Simulation summary

HSE06, corrected for spin-orbit coupling predicts that Tl₄CdI₆ [P4/mnc, No. 128] has a calculated minimum direct band gap of 2.49 eV. As measured, Tl4CdI6 (P4/mnc) has a band gap of 2.8 eV (direct).
RPBE predicts that KSi₂P₃ [C2/c, No. 15] has a calculated minimum direct band gap of 1.18 eV.